DFT results

r2SCAN+rVV10 run on Sn₆SbTe₃Se₂ (C2/m, #12), Sb-121 Moessbauer spectrometry finished: antimony isomer shift referenced to InSb = -0.53 mm/s, nuclear quadrupole coupling constant of antimony = 1.87 mm/s, Vzz(Sb) = -4.27 ×10²¹ V/m², EFG asymmetry parameter η at the Sb site = 0.72